Computed values

Q: What does r2SCAN+rVV10 give for the band of the antisymmetric deformation of CH3 bonded to Hf (mixed with the bend of CH bonded to two C and Hf; 2 modes per cell) at the reacting site after the step O-H* + Hf(MeCp)2Me(OMe) → O-Hf(MeCp)Me(OMe)* + MeCpH on hydroxylated α-cristobalite SiO$_2$(101) (single silanols, 4.9 OH/nm²) (1.6 nm² per periodic cell) (remark: such values missed their lab check in r2SCAN+rVV10; the product may have lower forms)?
A: The harmonic vibrational frequency of the band's lowest mode is 1414 cm^-1 and the harmonic wave number of the uppermost mode in the band is 1420 cm^-1.

Q: What does r2SCAN ΔSCF on r2SCAN+rVV10 geometries give for a surface Ta atom (bonded to 10 Ta, and to 2 C and W of the adsorbate; level with the adsorbate-free surface's top heavy atom; one of 2 alike) beside the adsorbed product of the step W(CO)5* → W(CO)4* + CO* (earlier: W(CO)6 dissociates at its bond to CO) on Ta(110) (clean surface) (0.81 nm⁻² coverage) (remark: its lab check passed, but had no case like this; the product may have lower forms)?
A: The E$_B$(Ta 4f7/2) (E$_F$ = 0, calibrated to one experimental line) is 22.06 eV, the tantalum 4f7/2 core-electron binding energy shift (ΔCEBE) from the same level in the substrate is 0.49 eV, the initial-state term of ΔE$_B$(Ta 4f7/2) relative to the substrate line is 0.33 eV and the ΔBE_final(Ta 4f7/2) vs. substrate peak is 0.16 eV.

Task: estimate the rev-vdW-DF2 result for the Ir_Ni defect 5.0 Å beneath the Ni/Si-terminated (010) surface of NiSi (axes chosen so that b < a < c).
Answer: h_Ir above the clean-surface top atomic plane -4.95 Å, displacement Δr of Ir from its nominal lattice site 0.04 Å, nearest Ir–Si separation 2.35 Å, nearest Ir–Ni separation 2.69 Å, Bader charge on Ir -1.59 e and maximal displacement magnitude among host atoms 0.12 Å

Q: What does r²SCAN give for V on Ru's site in amorphous Ru50Ti50 (mean over sites) (remark: a learned potential made the glass)?
A: The Bader charge of V is 0.31 e, the V Bader volume is 13.6 Å³, the magnetic moment on V is 0.8 μB and the distance from V to its nearest neighbor is 2.43 Å.